Calculated properties

optB88-vdW//rev-vdW-DF2 run on dissociation of Mo(HCl)N* into MoN* and HCl* on Mo/N-terminated β-Mo₂N(001) (remark: the same calculation in rev-vdW-DF2 missed its lab check) finished: reaction barrier measured from the adsorbed reactant = 0.31 eV
LAK on r2SCAN geometries run on non-crystalline In-Zn oxide of metal composition In:Zn = 1:3, In atom (bonded to 5 O; 3.99 Å from the defect) at an O vacancy holding one H (charge -1; as H on metal; the missing O was bonded to 1 In and 3 Zn; nearest metals Zn at 2.0 Å, Zn at 2.1 Å, Zn at 2.4 Å, In at 2.5 Å and Zn at 3.1 Å) (remark: such values missed their lab check, which had only other elements; a learned potential made the glass; it may ionize in a larger cell; metals trap two of the electrons, and in HSE06 such forms are almost never as stable as charge +1; includes a lasting rearrangement of the glass) finished: C_Q(¹¹⁵In) = -149 MHz
optB88-vdW//r2SCAN+rVV10 run on bare Mo(110), reaction [C6H17N2Si]* + Hf(NMe2)4 → NMe2* + [C6H17N2Si]Hf(NMe2)3* (Hf(NMe2)4 = tetrakis(dimethylamido)hafnium) at a full inhibitor layer of bis(dimethylamino)dimethylsilane (bound by SiMe2(NMe2)2 → SiC6H17N2* + ½ H2; 2.0 per nm²), 1.54 nm² cell (remark: not checked against measurements; from a constrained structure, not a true saddle) finished: E_TS relative to the separated reactants = 2.40 eV, transition-state energy relative to the adsorbed state = 3.26 eV
ωB97M-V//ωB97X-D3(BJ) run on the gas-phase abstraction AlCl3 + H → AlCl2 + HCl (remark: this method missed its lab check on activation energies) finished: enthalpic barrier at 298 K from infinitely separated reactants along the doublet reaction path = 65.4 kJ mol⁻¹
r2SCAN+rVV10 run on bare C54-TiSi2(001), O atom (bonded to C, and to Si and Ti of the surface) of intact adsorbed CF3COOH, coverage 0.64 per nm² (remark: the thin slab distorts; the surface is metastable, as it has a lower form) finished: bonded O–C distance = 1.40 angstrom, d(O–Si_surf) = 1.84 angstrom, d(O–Ti_surf) = 2.32 angstrom, perpendicular height above the outermost heavy atom of the adsorbate-free substrate = 1.5 angstrom
HSE06 (relaxed in HSE06) run on Cl on O's site in amorphous InGaZnO4 of low density (5.24 g/cm³), at an O site originally bonded to Ga at 1.84 Å, Ga at 1.84 Å, Zn at 2.04 Å (remark: a learned potential made the glass; not checked against measurements; one site in one model) finished: E_CBM - E(-1/+1) = -0.70 eV
LDA run on monoclinic ZrO₂ (P21/c) with uncompensated O vacancies on 1.56% of O sites, clamped to the polar phase's (001) plane at -2% biaxial strain, in its own lowest orientation, Zr32O63 cell (remark: not checked against measurements) finished: shortest edge length of the pseudo-cubic unit cell = 4.916 angstrom, intermediate pseudocubic lattice constant = 5.108 angstrom, longest edge of the pseudocubic cell = 5.305 angstrom
ωB97M-V//ωB97X-D3(BJ) run on the gas-phase dissociation GaCl2(OSiH3) → GaCl(OSiH3) + Cl (remark: not checked against measurements) finished: D_0 = 4.17 eV
RPBE//rev-vdW-DF2 run on the reaction CH* → C* + H* on N-terminated ε-TaN(10-11) (remark: not checked against measurements) finished: reaction energy with each species adsorbed separately = 0.64 eV
ωB97M-V//ωB97X-D3(BJ) run on the gas-phase dissociative electron attachment e⁻ + CrOCl3 → CrCl3⁻ + O (remark: not checked against measurements; unsure, as CCSD(T) disagrees) finished: thermochemical threshold at 0 K = -0.31 eV
transition-state theory on rev-vdW-DF2//r2SCAN+rVV10 run on Si(100)-(2×1), with one OH and one H on each dimer, and every OH on the same side of the row, butanethiol adsorbed, 1.18 nm² cell (remark: not checked against measurements) finished: Arrhenius desorption activation energy of the intact molecule at 250 °C = 0.54 eV, log10 of the rate constant for non-dissociative desorption in s⁻¹ at 150 °C = 11.4, log10 of the rate constant for non-dissociative desorption in s⁻¹ at 250 °C = 12.6
transition-state theory on ωB97M-V//r2SCAN+rVV10 run on amorphous SiO₂ with 4.1 OH per 100 Å² of surface, reaction O-H* + Ru(tmm)(CO)3 → O-Ru(CO)3(tmm·H)* (Ru(tmm)(CO)3 = tricarbonyl(trimethylenemethane)ruthenium) at a full inhibitor layer of acetic acid (bound by AcOH + OH* → C2H3O2* + H2O; 3.4 per nm²), 1.45 nm² cell, gas at 10 Pa (remark: not checked against measurements; an unconfirmed saddle; one patch of a glass that a learned potential made; the slab has a lower form; with estimated vibrations) finished: log10(k/s⁻¹) from the adsorbed state at 250 °C = -4.7